DFT results

Task: estimate the transition-state theory with Eckart tunneling on PBE0-D3(BJ)//ωB97X-D3(BJ) result for the gas-phase addition MoOCl4 + HCl → Mo(OH)Cl5 (remark: not checked against measurements; may be far slower at low pressure).
Answer: log10 of the high-pressure-limit rate constant (cm³ molecule⁻¹ s⁻¹) at 100 °C -26.8, log10 of the high-pressure-limit rate constant (cm³ molecule⁻¹ s⁻¹) at 200 °C -24.0, log10 of the high-pressure-limit rate constant (cm³ molecule⁻¹ s⁻¹) at 300 °C -22.1 and log10 of the high-pressure-limit rate constant (cm³ molecule⁻¹ s⁻¹) at 400 °C -20.7

Q: What does transition-state theory with Eckart tunneling on r2SCAN-D4//ωB97X-D3(BJ) give for the vapor-phase conversion of MoO2Cl2 and CO to MoOCl2 and CO2 via oxygen transfer (remark: the same calculation in ωB97M-V missed its lab check on rates; needs a change of spin, so may be far slower)?
A: The decadic logarithm of the infinite-pressure rate coefficient in cm³ s⁻¹ molecule⁻¹ for the singlet route at 100 °C is -27.0, the decadic logarithm of the infinite-pressure rate coefficient in cm³ s⁻¹ molecule⁻¹ for the singlet route at 200 °C is -24.1, the decadic logarithm of the infinite-pressure rate coefficient in cm³ s⁻¹ molecule⁻¹ for the singlet route at 300 °C is -22.2 and the decadic logarithm of the infinite-pressure rate coefficient in cm³ s⁻¹ molecule⁻¹ for the singlet route at 400 °C is -20.9.